Calculated properties

* InAlP2 in P-4m2: PBEsol cell volume per atom 23 Å³ per atom
* C3 Hf1 Ta2 in P-3m1, W substitutional on Ta, sublattice concentration 1/8: revTPSS (remark: doubtful: it includes the strain energy of another functional's geometry) energy of substitution 1.7 eV
* indium antimonide (InSb), (110)-oriented surface, 11.4 Å thick film: HSE06 EA 3.7 eV [experimental value: electron affinity 4.59 eV (single crystal, (110) face, photoelectric threshold minus gap)]
* Ga1 In3 Se2 Te2 in Cm, sheet, 2 monolayers: r2SCAN+D4 (remark: doubtful) EA 4.4 eV